Simulation summary

Compound & Symmetry & System & Functional & Remark & Result & measured \\
\hline
BiC$_{2}$O$_{3}$ & C2/m & (100)-plane biaxial strain: -2.4% & MACE-MPA-0+D3(BJ) (machine-learned potential) & - & E$_{strained}$ − E$_{unstrained}$ 7.435 meV per atom; average in-plane stress (σ$_{xx}$ + σ$_{yy}$)/2 (tensile > 0) -3.622 GPa & - \\
Zr2Nb & I4/mmm & - & HSE03+SOC & - & D(E) averaged from about 0.2 eV below to about 0.2 eV above E$_{F}$ 1.488 states/eV per atom; average Fermi velocity 3.462 10⁵ m/s & - \\
As$_{2}$Ga$_{5}$PSb$_{2}$ & Imm2 & - & DFT (r2SCAN) & - & volumetric mass density 5.243 g cm⁻³; average distance from each atom to its closest neighbor 2.459 Å; length of lattice vector a 4.110 Å; b-axis lattice constant 20.50 Å; lattice constant c 5.811 Å; mean distance between the gallium site and the 4 closest atoms 2.518 Å & - \\
Cd$_{2}$S$_{3}$TeZn$_{2}$ & Cm & - & hybrid DFT (HSE06) & - & calculated E$_{g}$^dir 1.274 eV & - \\
AgBaGe$_{3}$ & Fmm2 & - & DFT (r2SCAN) & - & D(E) averaged from about 0.4 eV below to about 0.4 eV above E$_{F}$ 0.268 states/eV per atom; Γ-point frequency of the computational cell's topmost phonon branch 200.8 cm⁻¹ & - \\
As$_{2}$C$_{2}$HfTa$_{3}$ & P3m1 & - & MACE-MPA-0 (machine-learned potential) & without LO-TO splitting & highest optical phonon frequency at Γ 536 cm⁻¹ & - \\
GaN & - & (11$\bar{2}$0)-plane biaxial strain: +3% & DFT (r2SCAN) & - & E$_{strained}$ − E$_{unstrained}$ 25.36 meV per atom; average in-plane stress (σ$_{xx}$ + σ$_{yy}$)/2 (tensile > 0) 11.58 GPa & - \\
AgGa$_{2}$Hf$_{3}$ & P4/mmm & - & hybrid DFT (HSE06) & - & minimum optical phonon frequency ω$_{min}$ at the Γ point (imaginary modes negative) 63.99 cm⁻¹ & - \\
Al$_{2}$InN$_{4}$Sc & C2/m & - & DFT-PBEsol & - & volume per atom 10.1 Å^3/atom & - \\
AlAuCu$_{2}$ & Pmmm & - & PET-MAD-S 1.6 (machine-learned potential) & - & minimum optical phonon frequency ω$_{min}$ at the Γ point (imaginary modes negative) 127.8 cm⁻¹ & - \\
AsKLi$_{2}$ & Pmmn & - & DFT (LDA) & - & volume per atom 21.7 Å^3/atom & - \\
Cu2TlAlSe4 & I-42m & - & PET-OMat-S (machine-learned potential) & - & volume per atom 24.3 Å^3/atom & - \\
KIrF6 & R-3m & - & PBEsol+SOC & - & maximum local spin moment 0.599 μB; largest absolute orbital contribution to an atom's magnetic moment 0.207 μB & - \\
CNbW$_{2}$ & Cmcm & - & DFT (r2SCAN) & - & D(E) averaged from about 0.2 eV below to about 0.2 eV above E$_{F}$ 0.534 states/eV per atom & - \\
ordered Ge$_{0.5}$Si$_{5.5}$C & R3m & -1.6% uniaxial strain parallel to [0001] & SevenNet-0 (machine-learned potential) & - & volume per atom 17.1 Å^3/atom & - \\
BaO$_{6}$Se$_{2}$ & R3 & - & optPBE-vdW & - & volume per atom 23.9 Å^3/atom & - \\
MgN$_{2}$Zr & I4$_{1}$/amd & - & SG4 & - & minimum optical phonon frequency ω$_{min}$ at the Γ point (imaginary modes negative) 178.6 cm⁻¹ & - \\
AlNb2Mo3 & P2/m & - & DFT (r2SCAN) & - & volume per atom 16.2 Å^3/atom & - \\
ClLaTe & P6$_{3}$mc & - & rev-vdW-DF2 & - & calculated E$_{gap}$ 2.14 eV & - \\
chalcopyrite BeN$_{2}$Si & I$\bar{4}$2d & +2% biaxial (110) strain at constant perpendicular cell length & DFT (r2SCAN) & - & E$_{strained}$ − E$_{unstrained}$ 11.98 meV per atom; average in-plane stress (σ$_{xx}$ + σ$_{yy}$)/2 (tensile > 0) 11.46 GPa & - \\
Fe4Pd6ZnAg & I4/mmm & - & SevenNet-0 (machine-learned potential) & - & transverse sound velocity v$_{t}$ of the polycrystalline aggregate 1.953 km s⁻¹; elastic-constant Debye temperature T$_{D}$ 269.4 K & - \\
BaBi2B2O7 & R32 & - & SevenNet-l3i5+D3(BJ) (machine-learned potential) & without LO-TO splitting & highest optical phonon frequency at Γ 893 cm⁻¹ & - \\
cuprite (Cu$_{2}$O) & - & applied [110]–[001] shear of +4.5% & SOGGA & - & E$_{strained}$ − E$_{unstrained}$ 0.239 meV per atom; shear stress 0.126 GPa & - \\
Al2CO & R-3m & at 6 GPa & DFT (r2SCAN) & - & length of lattice vector a 3.033 Å; lattice constant c 28.94 Å; volumetric mass density 3.543 g cm⁻³; average distance from each atom to its closest neighbor 1.929 Å; d$_{min}$(O–first shell) 1.866 Å; longest O–X distance (X = first-shell neighbor) 1.973 Å & Al2CO (wurtzite type, P63mc) at ambient pressure: density 3.09 g/cm³ (X-ray density, x-ray diffraction) \\